According to PBEsol, the (111) facet of L12 MnPt3 (6.8 Å thick) has a magnetization M of 1.15 μ_B/atom. According to r²SCAN+rVV10, the (110) facet of C1b MnPtSb (4.4 Å thick) has a magnetization M of 1.42 μ_B/atom. According to PBEsol, the (0001) facet of Mn3Sn intermetallic [P6_3/mmc, no. 194] (6.4 Å thick) has a magnetization M of 1.51 μ_B/atom. According to r2SCAN, S2Si2VY [P4mm, no. 99] has a magnetization M of 0.18 μ_B/atom. According to PBE, TaFe3 intermetallic [Fm-3m, no. 225] has a magnetization M of 1.26 μ_B/atom. According to r2SCAN, the (001) facet of CoCu5 intermetallic [P2/m, no. 10] (6.2 Å thick) has a magnetization M of 0.31 μ_B/atom. At the LDA level, AsClFe2 [P4mm, no. 99] shows a magnetization M of 1.12 μ_B/atom. According to HSE06, Na3MnCAsO7 [P21/m] has a magnetization M of 0.38 μ_B/atom. According to LDA, Co [Fd-3m, no. 227] has a magnetization M of 1.70 μ_B/atom. In the lab, Co (hexagonal) shows a saturation moment per atom of 1.715 μB (saturation moment at 0 K). According to vdW-DF-C09, the (001) facet of RuCo4 intermetallic [C2/m, no. 12] (15.8 Å thick) has a magnetization M of 1.02 μ_B/atom. According to PBE, the (11-20) facet of Co2Pd intermetallic [P-3m1, no. 164] (3.9 Å thick) has a magnetization M of 1.38 μ_B/atom. According to PBE, the (001) facet of Co2Cu intermetallic [P2/m, no. 10] (18.2 Å thick) has a magnetization M of 1.11 μ_B/atom.